Calculated properties

PBE predicts that TaRuN2 in P-6 has an enthalpy of formation of -0.29 eV per atom.
PBEsol predicts that Ag2 Co3 in R3̄m, No. 166 has an enthalpy of formation of 0.26 eV per atom.